Calculated properties

## Mo(110) + (2×1)-O(3-fold hollow) at θ = 1/2, reaction Ru(tmm)(CO)3 → Ru(tmm)(CO)2* + CO* (Ru(tmm)(CO)3 = tricarbonyl(trimethylenemethane)ruthenium) at a full inhibitor layer of (dimethylamino)trimethylsilane (bound by SiMe3(NMe2) → SiC3H9* + C2H6N*; 1.1 per nm²), less one molecule per cell,, 10 Pa gas pressure, 1.82 nm² cell
transition-state theory on r2SCAN+rVV10 results
remark: not checked against measurements; the product can fall back, so it assumes a further step that takes 1 s; with estimated vibrations
log10 of the net rate per site in s⁻¹ at 150 °C, for this reaction in the absence of competing ones: -1.3
log10 of the net rate per site in s⁻¹ at 250 °C, for this reaction in the absence of competing ones: -4.0
log10 of the net rate per site in s⁻¹ at 350 °C, for this reaction in the absence of competing ones: -5.8

## OH-terminated amorphous SiO2 (4.1 OH nm⁻²), reaction O-H* + HfCp(NMe2)3 → O-Hf(C5H5)(NMe2)2* + HNMe2 (HfCp(NMe2)3 = (cyclopentadienyl)tris(dimethylamido)hafnium) at a full inhibitor layer of (dimethylamino)dimethyl(octyl)silane (bound by SiMe2(nOct)(NMe2) + H* → SiC10H23* + C2H7N; 2.8 per nm²), less one molecule per cell,, 10 Pa gas pressure, 1.45 nm² cell
transition-state theory on ωB97M-V//r2SCAN+rVV10 results
remark: not checked against measurements; an unconfirmed saddle; one patch of a glass that a learned potential made; the reference layer relaxed to a lower form; the separated products may be too high; the slab has a lower form; with estimated vibrations
log10 of the net rate per site in s⁻¹ at 150 °C, for this reaction in the absence of competing ones: -5.1
log10 of the net rate per site in s⁻¹ at 250 °C, for this reaction in the absence of competing ones: -5.3
log10 of the net rate per site in s⁻¹ at 350 °C, for this reaction in the absence of competing ones: -5.4

## bare TiN(100), reaction [C2H5S]* + MoCl5 → Cl* + [C2H5S]MoCl4* at a full inhibitor layer of diethyl disulfide (bound by Et2S2 → 2 C2H5S*; 2.8 per nm²), 1.78 nm² cell, gas at 10 Pa
transition-state theory on optB88-vdW//r2SCAN+rVV10 results
remark: not checked against measurements; from a constrained structure, not a true saddle; its electronic state is in doubt; the adsorbed precursor is ionized, so this holds only at about one per cell; the product can fall back, so it assumes a further step that takes 1 s; the top may be a constrained point on the way into the layer; with estimated vibrations
log10 of the net rate per site in s⁻¹ at 250 °C, for this reaction in the absence of competing ones: -5.7
log10 of the net rate per site in s⁻¹ at 400 °C, for this reaction in the absence of competing ones: -7.6
log10 of the net rate per site in s⁻¹ at 550 °C, for this reaction in the absence of competing ones: -8.9

## bare Ge(100), with buckled dimers (p(2×2)), reaction PH2(tBu) → PH(tBu)* + H* (PH2(tBu) = (tert-butyl)phosphine), 1.28 nm² cell, gas at 10 Pa
transition-state theory on r2SCAN+rVV10 results
remark: this method missed its lab check on sticking probabilities; a lower path may exist; the product can fall back, so it assumes a further step that takes 1 s
log10 of the net rate per site in s⁻¹ at 150 °C, for this reaction in the absence of competing ones: 2.8
log10 of the net rate per site in s⁻¹ at 250 °C, for this reaction in the absence of competing ones: 2.4
log10 of the net rate per site in s⁻¹ at 350 °C, for this reaction in the absence of competing ones: 0.7
log10 of the net rate per site in s⁻¹ at 450 °C, for this reaction in the absence of competing ones: -1.2

## amorphous HfO2 with 6.7 OH per nm², reaction OctSH → C8H17S* + H* (by S-H scission; OctSH = 1-octanethiol), 2.39 nm² cell, gas at 10 Pa
transition-state theory on optB88-vdW//r2SCAN+rVV10 results
remark: r2SCAN+rVV10 missed its lab check on sticking probabilities; one patch of a glass that a learned potential made; the product can fall back, so it assumes a further step that takes 1 s; the product is barely a minimum; with estimated vibrations
log10 of the net rate per site in s⁻¹ at 150 °C, for this reaction in the absence of competing ones: -5.3
log10 of the net rate per site in s⁻¹ at 250 °C, for this reaction in the absence of competing ones: -4.8
log10 of the net rate per site in s⁻¹ at 350 °C, for this reaction in the absence of competing ones: -6.5
log10 of the net rate per site in s⁻¹ at 450 °C, for this reaction in the absence of competing ones: -7.8

## bare Cu(111), reaction [CH3O3S]* + Ru(tmm)(CO)3 → [CH3O3S]Ru(tmm)(CO)2* + CO (Ru(tmm)(CO)3 = tricarbonyl(trimethylenemethane)ruthenium) at a full inhibitor layer of methanesulfonic acid (bound by MeSO3H → CH3SO3* + ½ H2; 5.4 per nm²), less one molecule per cell,, 1.48 nm² cell, gas at 10 Pa
transition-state theory on r2SCAN+rVV10 results
remark: not checked against measurements; the reference layer relaxed to a lower form; with estimated vibrations
log10 of the net rate per site in s⁻¹ at 150 °C, for this reaction in the absence of competing ones: -15.7
log10 of the net rate per site in s⁻¹ at 250 °C, for this reaction in the absence of competing ones: -12.9
log10 of the net rate per site in s⁻¹ at 350 °C, for this reaction in the absence of competing ones: -11.0

## W(110) + (2×1)-O(3-fold hollow) at θ = 1/2, reaction [C6H6N]* + Hf(NMe2)4 → NMe2* + [C6H6N]Hf(NMe2)3 (Hf(NMe2)4 = tetrakis(dimethylamido)hafnium) at a full inhibitor layer of aniline (bound by aniline → C6H6N* + ½ H2; 3.5 per nm²), less one molecule per cell,, 10 Pa gas pressure, 1.70 nm² cell
transition-state theory on rev-vdW-DF2//r2SCAN+rVV10 results
remark: not checked against measurements; from a constrained structure, not a true saddle; the separated products may be too high; with estimated vibrations
log10 of the net rate per site in s⁻¹ at 150 °C, for this reaction in the absence of competing ones: -24.3
log10 of the net rate per site in s⁻¹ at 250 °C, for this reaction in the absence of competing ones: -21.0
log10 of the net rate per site in s⁻¹ at 350 °C, for this reaction in the absence of competing ones: -18.8

## Cu2O(100) with 5.6 bridging OH per nm² (a model of copper's native oxide), carrying the product of Ru(cymene)(chd) → C16H21Ru* + H* (by C-H scission, and then H2O leaves to the gas, taking the surface's OH with it), reaction Ru(cymene)(C6H7)* + H2 → RuH(C6H7)(cymene·H)*, 10 Pa gas pressure, 1.43 nm² cell
transition-state theory on HSE06-D3(BJ)//r2SCAN+rVV10 results
remark: not checked against measurements; a lower path may exist; the precursor's own reaction is doubtful; the product can fall back, so it assumes a further step that takes 1 s; with estimated vibrations
log10 of the net rate per site in s⁻¹ at 150 °C, for this reaction in the absence of competing ones: -21.1
log10 of the net rate per site in s⁻¹ at 250 °C, for this reaction in the absence of competing ones: -19.0
log10 of the net rate per site in s⁻¹ at 350 °C, for this reaction in the absence of competing ones: -17.6
log10 of the net rate per site in s⁻¹ at 450 °C, for this reaction in the absence of competing ones: -16.6

## clean Ru(0001), reaction Ru(acac)3 → Ru(acac)2* + acac* (Ru(acac)3 = tris(acetylacetonato)ruthenium) at a full inhibitor layer of (dimethylamino)trimethylsilane (bound by SiMe3(NMe2) → SiC5H14N* + ½ H2; 1.9 per nm²), 10 Pa gas pressure, 1.57 nm² cell
transition-state theory on r2SCAN+rVV10 results
remark: not checked against measurements; from a constrained structure, not a true saddle; the final products' energy is unknown; the inhibitors move aside, over an unknown barrier; with estimated vibrations
log10 of the net rate per site in s⁻¹ at 150 °C, for this reaction in the absence of competing ones: -39.1
log10 of the net rate per site in s⁻¹ at 250 °C, for this reaction in the absence of competing ones: -33.0
log10 of the net rate per site in s⁻¹ at 350 °C, for this reaction in the absence of competing ones: -28.8

## β-Si3N4(0001) with 6.0 OH and 6.0 NH per nm², carrying the product of O-H* + Mo(PhEt)2 → O-Mo(PhEt)(PhEt·H)*, reaction Mo(PhEt)(PhEt·H)* + H2 → MoH(PhEt)(PhEt·H)* + H* (with that H on an atom that held the fragment), 10 Pa gas pressure, 1.50 nm² cell
transition-state theory on ωB97M-V//r2SCAN+rVV10 results
remark: not checked against measurements; a by-product's leaving isn't counted; a lower path may exist; a product has no bond to the surface, and might desorb; other bonds change too; the product can fall back, so it assumes a further step that takes 1 s; the reference surface relaxed to a lower form; the slab has a lower form; the surface rearranged as it relaxed
log10 of the net rate per site in s⁻¹ at 150 °C, for this reaction in the absence of competing ones: -9.5
log10 of the net rate per site in s⁻¹ at 250 °C, for this reaction in the absence of competing ones: -7.2
log10 of the net rate per site in s⁻¹ at 350 °C, for this reaction in the absence of competing ones: -7.0
log10 of the net rate per site in s⁻¹ at 450 °C, for this reaction in the absence of competing ones: -7.5

## wurtzite CoO(0001) with 5.7 bridging OH per nm² (a model of native cobalt oxide), reaction O-H* + MoO2Cl2 → O-MoO2Cl* + HCl at a full inhibitor layer of butylphosphonic acid (bound by BuPO3H2 → PC4H10O3* + H*; 2.8 per nm²), 10 Pa gas pressure, 1.40 nm² cell
transition-state theory on HSE06-D3(BJ)//r2SCAN+rVV10 results
remark: not checked against measurements; an unconfirmed saddle; its electronic state is in doubt; other bonds change too; with estimated vibrations
log10 of the net rate per site in s⁻¹ at 250 °C, for this reaction in the absence of competing ones: -4.0
log10 of the net rate per site in s⁻¹ at 400 °C, for this reaction in the absence of competing ones: -3.5
log10 of the net rate per site in s⁻¹ at 550 °C, for this reaction in the absence of competing ones: -3.2

## OH-terminated amorphous TiO2 (4.1 OH nm⁻²), reaction O-H* + Ru(EtCp)(dmpd) → O-Ru(EtCp)* + Hdmpd (Ru(EtCp)(dmpd) = (2,4-dimethylpentadienyl)(ethylcyclopentadienyl)ruthenium), 10 Pa gas pressure, 1.46 nm² cell
transition-state theory on rev-vdW-DF2//r2SCAN+rVV10 results
remark: this method missed its lab check on sticking probabilities; a lower path may exist; an upper limit; one patch of a glass that a learned potential made
log10 of the net rate per site in s⁻¹ at 150 °C, for this reaction in the absence of competing ones: 0.6
log10 of the net rate per site in s⁻¹ at 250 °C, for this reaction in the absence of competing ones: 1.0
log10 of the net rate per site in s⁻¹ at 350 °C, for this reaction in the absence of competing ones: 0.6
log10 of the net rate per site in s⁻¹ at 450 °C, for this reaction in the absence of competing ones: 0.3

## OH-terminated amorphous Al2O3 (7.2 OH nm⁻²), reaction O-H* + Si(nPr)Cl3 → O-Si(nPr)Cl2* + HCl (Si(nPr)Cl3 = trichloro(propyl)silane), 10 Pa gas pressure, 1.11 nm² cell
transition-state theory on rev-vdW-DF2//r2SCAN+rVV10 results
remark: this method missed its lab check on sticking probabilities; a lower path may exist; an adduct forms first, over the path's highest saddle; includes a surface proton's move; one patch of a glass that a learned potential made; other bonds change too; the slab has a lower form
log10 of the net rate per site in s⁻¹ at 150 °C, for this reaction in the absence of competing ones: 2.1
log10 of the net rate per site in s⁻¹ at 250 °C, for this reaction in the absence of competing ones: 1.3
log10 of the net rate per site in s⁻¹ at 350 °C, for this reaction in the absence of competing ones: 0.7
log10 of the net rate per site in s⁻¹ at 450 °C, for this reaction in the absence of competing ones: 0.4

## hydroxylated hexagonal La2O3(0001) (10.0 OH/nm²), reaction [C4H9S]* + MoCl5 → Cl* + [C4H9S]MoCl4 at a full inhibitor layer of butanethiol (bound by BuSH + OH* → C4H9S* + H2O; 5.8 per nm²), 10 Pa gas pressure, 1.20 nm² cell
transition-state theory on r2SCAN+rVV10 results
remark: not checked against measurements; a higher saddle may lie on the way; an unconfirmed saddle; other bonds change too; the slab has a lower form; the surface has many forms, and lower ones may exist; with estimated vibrations
log10 of the net rate per site in s⁻¹ at 250 °C, for this reaction in the absence of competing ones: -24.0
log10 of the net rate per site in s⁻¹ at 400 °C, for this reaction in the absence of competing ones: -18.9
log10 of the net rate per site in s⁻¹ at 550 °C, for this reaction in the absence of competing ones: -15.7